Ta2VSiC4 in P3m1; DFT-PBEsol (remark: without LO-TO splitting); highest optical phonon frequency at Γ: 691 cm^-1
ordered Li0.5Rb0.5NaSe in P4mm; DFT-r2SCAN; calculated band-gap energy: 2.31 eV
CsLiSnBr4Cl2 in C2; DFT-HSE06; calculated band-gap energy: 3.38 eV
Tl4GeSb2Te in I-42m; DFT-r2SCAN (remark: without LO-TO splitting); highest optical phonon frequency at Γ: 197 cm^-1
ordered Ba0.25Sr0.5Ca0.25O in Cmmm, (001) in-plane biaxial strain of -1.6%; DFT-r2SCAN; total (electronic + ionic) dielectric constant: 20.0
Sr2ScO4 in I4/mmm; SevenNet-0 (machine-learned potential); VRH shear modulus G: 48.73 GPa; VRH Young's modulus: 127.9 GPa; elastic stiffness coefficient c11: 201.6 GPa; elastic stiffness coefficient c12: 58.21 GPa; elastic stiffness coefficient c13: 72.22 GPa; elastic stiffness coefficient c33: 213.8 GPa
CsFeF6 in R-3m; DFT-HSE06 (remark: doubtful: two programs disagree under PBEsol); maximum local spin moment: 2.623 μ_B
Na2YBiSe4 in P2/m; DFT (LDA) (remark: doubtful: it includes the strain energy of another functional's geometry); formation enthalpy: -1.22 eV atom⁻¹
LiSr2AgO4 in P4/mmm, +3% strain applied along the [001] axis; r2SCAN+rVV10; strain energy: 6.081 meV/atom; applied uniaxial stress (σ > 0 for tension): 4.697 GPa
Ca3SeC3 in Cmmm; DFT-r2SCAN; average electron effective mass: 0.41 m0
Fe5Ga in Cmmm, (001) in-plane biaxial strain of +0.8%; PBEsol+DMFT; calculated band-gap energy: 0.00 eV
Nb2WSi6 in C222; DFT-HSE06; formation enthalpy: -0.52 eV atom⁻¹
Zn2PS4 in I-42m; WC; volume: 19.8 Å³/atom
CuIn2Cl4 in C2/m; DFT-r2SCAN (remark: doubtful: it includes the strain energy of another functional's geometry); formation enthalpy: -0.89 eV atom⁻¹
dolomite CaMgC2O6 in R-3, under uniaxial strain of +1.5% in the [0001] direction, other dimensions fixed; vdW-DF3-opt1; calculated band-gap energy: 5.07 eV
AlBAs2 in P-4m2, (100) in-plane biaxial strain of -1%; HSE12s; calculated min. direct gap: 1.111 eV
MgZn5S2Se4 in Cm, -1.5% strain applied along the [001] axis; DFT-r2SCAN; lowest optical-branch frequency at the BZ center (negative for an imaginary mode): 49.46 cm^-1; one-third of the trace of the high-frequency dielectric tensor: 5.650; static refractive index n(0) averaged over directions: 2.377
Cs2CaCdSb2 in P-4m2; N12; volume: 38.8 Å³/atom
IrAg2CuAl4 in P3m1, under uniaxial strain of +1.6% in the [11-20] direction, other dimensions fixed; OFR2; DOS within ~0.2 eV of E_F: 0.241 states/eV per atom
Ag2ZnGa in Cmmm; MACE-MPA-0 (machine-learned potential); lowest optical-branch frequency at the BZ center (negative for an imaginary mode): 26.69 cm^-1
TaNbVW in F-43m; DFT-r2SCAN; electron-phonon coupling constant λ: 0.781; electronic mean free path ℓ at 300 K: 3.903 nm
LuTiNO2 in I212121; DFT-r2SCAN; average electron effective mass: 0.77 m0
LuInSe2 in R3m, under biaxial strain of +1% in the (0001) plane, other dimensions fixed; DFT-r2SCAN; lowest optical-branch frequency at the BZ center (negative for an imaginary mode): 35.90 cm^-1
ZnGaAlS3O in P1; MS-PBEl (remark: doubtful: it includes the strain energy of another functional's geometry); mixing enthalpy with respect to I-4 ZnGaAlS4 and I-4 ZnGaAlO4: 41.09 meV/atom